Simulation summary

As1 F5 N2 [Immm, No. 71] | r2SCAN+D3(BJ) (remark: doubtful) | reciprocal of the direction-averaged inverse hole effective mass 4.159 mₑ